IrBe₂Al intermetallic (Fm3̄m) was studied in r2SCAN, for the best-conducting or the mean polarisation (remark: above a zero of ε1 at 2.35 eV that is too damped to count), where its lowest plasmon energy for the most conductive or the average polarisation equals 22.76 eV.